Simulation summary

| Formula | experiment | Theory | Remark | Result |
|---|---|---|---|---|
| Ir(001)/NbSi2(11−21) (C40 structure) interface | - | r²SCAN+rVV10 | this method failed its lab check | W_sep 5.22 J m-2; work of adhesion (capped at twice the metal surface energy) 5.22 J m-2; angle of contact 62 ° |
| ZrW2 on c-BN(001) | - | r2SCAN | - | interfacial energy σ 3.28 J m-2 |
| Si(001) with a NiB overlayer | - | r2SCAN | - | interfacial energy σ 0.40 J m-2 |
| cubic Ag(110)/orthorhombic Sr2SnS4(010) | - | r²SCAN+rVV10 with HSE06 band edges | this method failed a lab check: a barrier's change between two metals on one substrate | electron barrier height 1.34 eV; hole barrier height 2.25 eV |
| Si(110) with an In overlayer | In on Si: Schottky barrier for electrons = 0.66 eV (n-type Si, electrochemically deposited polycrystalline metal, I-V) | r²SCAN with HSE06 band edges | - | electron barrier height 0.71 eV; hole barrier height 0.41 eV |
| Pnma SrZnO2(001) on P21/c Bi2O3(010) | - | r²SCAN+rVV10 | - | W_sep 0.75 J m-2; d_min (film–substrate) 2.27 Å; interface dipole potential step ΔV 0.04 eV |
| cubic NdCd(100) on a cubic InP(100) substrate | - | r²SCAN+rVV10 | this method failed a lab check: work of separation | W_sep 2.91 J m-2 |
| cubic Mo(111) on a trigonal CaCd2As2(0001) substrate | - | r²SCAN+rVV10 | - | d_min (film–substrate) 2.57 Å; interface dipole potential step ΔV 0.09 eV |
| cubic LaNi2(110) on a tetragonal TiAlN2(001) [rock salt (100)] substrate | - | r²SCAN+rVV10 | - | W_sep 2.32 J m-2; d_min (film–substrate) 1.91 Å; Φ(LaNi2) − Φ(TiAlN2) 0.63 eV |
| WIr on AlGaN2(10-10) | - | r²SCAN with HSE06 band edges | this method failed its lab check | electron barrier height 1.42 eV; hole barrier height 2.76 eV |
| Si(110) with a CaAg overlayer | - | r2SCAN | - | interfacial energy σ 0.23 J m-2 |
| cubic ZnS(110)/cubic SiGe(110) interface | - | r²SCAN+rVV10 | not checked against measurements | valence band offset (ZnS relative to SiGe) -1.79 eV; conduction band offset (ZnS relative to SiGe) 0.23 eV |
| tetragonal LaOBr(001) on a MoSe2 monolayer substrate | - | r²SCAN+rVV10 | this method missed its lab check | bulk static dielectric constant of the film material along the film normal 11.1; bulk-crystal electronic permittivity of the film material in the film's out-of-plane direction 4.27 |
| Fddd TiSi2(111) on Ia-3 La2O3(110) | - | r²SCAN+rVV10 | - | d_min (film–substrate) 1.68 Å; interface dipole potential step ΔV 2.52 eV |
| 6H-SiC(0001) with an AuGa overlayer | - | r²SCAN with HSE06 band edges | this method failed its lab check | electron barrier height 1.19 eV; hole barrier height 1.72 eV |
| tetragonal BaTiO3(100)/tetragonal AlInAs2(100) [zincblende (110)] interface | - | r²SCAN+rVV10 with HSE06 band edges | - | valence band offset (BaTiO3 relative to AlInAs2) -2.90 eV; conduction band offset (BaTiO3 relative to AlInAs2) -1.01 eV |
| SiO2(100) [P41212]/cubic AlSb(110) interface | - | r²SCAN+rVV10 with HSE06 band edges | - | valence band offset (SiO2 relative to AlSb) -4.01 eV; conduction band offset (SiO2 relative to AlSb) 1.99 eV |
| Sb2Te3 monolayer contacted by RuO2(110) | - | r²SCAN+rVV10 | the sheet didn't stay whole | Wad (unrelaxed) 0.586 J m-2; sheet-to-surface distance 2.02 Å; contact work function 5.489 eV; ΔE_vac on adding the sheet -0.713 eV |
| Pnma CaZrO3(100) on monolayer MoS2 | - | r²SCAN+rVV10 | this method missed its lab check | static εzz of the film (z along the normal) 27.9 |
| In0.25Ga0.75As/In0.5Al0.1875Ga0.3125P on GaAs(001) | - | HSE06 + SOC | - | conduction band offset (In0.5Al0.1875Ga0.3125P relative to In0.25Ga0.75As) 0.534 eV; valence band offset (In0.25Ga0.75As relative to In0.5Al0.1875Ga0.3125P) 0.676 eV; computed Eg(In0.25Ga0.75As) 0.950 eV; computed Eg(In0.5Al0.1875Ga0.3125P) 2.160 eV |
| hexagonal Dy(0001)/cubic GaSb(110) | - | r²SCAN+rVV10 with HSE06 band edges | this method failed a lab check: a barrier's change between two metals on one substrate; 4f levels left out | electron barrier height 0.31 eV; hole barrier height 0.30 eV |
| Fd-3m Ge(100) on Pm-3m SrTiO3(100) | - | r²SCAN+rVV10 | - | W_sep 1.40 J m-2; d_min (film–substrate) 1.97 Å; interface dipole potential step ΔV 3.38 eV |
| InAs(001) with a PtSi overlayer | - | r2SCAN | - | interfacial energy σ 0.67 J m-2 |
| K0.5Ag0.5SbO3–KTaO3 heterointerface on a (001) K0.5Ag0.5SbO3 substrate | - | a dielectric-dependent hybrid + SOC | - | valence band offset (K0.5Ag0.5SbO3 relative to KTaO3) 0.636 eV; computed Eg(K0.5Ag0.5SbO3) 1.126 eV; computed Eg(KTaO3) 3.826 eV |